am-SiO₂ with a surface OH concentration of 4.1 per nm², C atom (in CH3; bonded to 3 H, and to Si of the surface) of reacted AlMe2(OiPr) (split into C4H10AlO (on O) and CH3 (on Si)), coverage 0.69 × 10¹⁴ cm⁻² | PBEsol ΔSCF on r2SCAN+rVV10 geometries (remark: its lab check passed, but had no case like this; one small patch, and a learned potential made the glass; the surface is metastable, as it has a lower form; other products may be lower) | C 1s binding energy (referenced to the vacuum level of the adsorbate-free surface, calibrated to one measured line) 290.12 eV
adsorbate-free Ru(0001), C atom (in CO; bonded to O, and to Ru of the surface) of reacted CoCp(CO)2 (split into C6H5CoO (on Ru) and CO (on Ru)), coverage 0.99 × 10¹⁴ cm⁻² | PBEsol ΔSCF on r2SCAN+rVV10 geometries (remark: its lab check passed, but had no case like this; other products may be lower) | C 1s core-level binding energy relative to EF (calibrated against one experimental peak) 285.68 eV
HfO₂(1̄11) (monoclinic, fluorinated, F coverage 18.3 nm⁻²), C atom (bonded to 3 H and C) of intact adsorbed EtOH, coverage 0.76 × 10¹⁴ cm⁻² | HSE06 ΔSCF on r2SCAN+rVV10 geometries (remark: its lab check passed, but had no case like this; the surface is metastable, as it has a lower form; a bond of the surface opens) | C 1s binding energy (referenced to the vacuum level of the adsorbate-free surface, calibrated to one measured line) 291.10 eV